AlOs in Pm-3m, unsupported nanowire of diameter 0.57 nm with its axis along [110], made, modeled as a periodic Al4Os4 cell of 8 atoms
functional: r2SCAN meta-GGA
remark: not checked against measurements; partly reconstructed from the ideal cut
excess energy over the bulk crystal (0 K): 1.639 eV/atom
excess energy per nominal surface area (0 K): 2.77 J/m²

ZrSi2 in Cmcm, free-standing 1.19 nm thick (110) film, 20 atomic layers, both faces Si-terminated and cut 0.37 Å above the next Si layer
functional: PBEsol on rescaled r²SCAN geometries
remark: not checked against measurements
excess energy over the bulk crystal (0 K, surplus atoms referred to diamond Si): 0.307 eV/atom
excess energy per nominal surface area (0 K, surplus atoms referred to diamond Si): 1.78 J/m²